* a shorted capacitor of wurtzite Zn0.67Mg0.33O (0001) between Ta-ended TaN(111) electrodes, 8 cation planes thick, ordered alloy with zigzag chains of the rarer cation, rock-salt TaN strained to fit the film, single domain, at the interface that the polarization points toward: r2SCAN+rVV10 (remark: not checked against measurements; an interface reacted) areal density of contacts between magnesium in the film and tantalum in the electrode 11.0 per nm², d_min(Mg_film–Ta_electrode) 3.48 Å, mean interfacial bond length between film Mg and electrode Ta 3.53 Å
* one Fe atom on free-standing pristine monolayer 1H-MoTe2, where it lands, in a periodic sheet of 63 atoms: HSE06+rVV10 on r2SCAN+rVV10 geometries absolute HOMO level on the vacuum scale, atom side -4.18 eV, LUMO level, with the atom-side vacuum level as zero -3.60 eV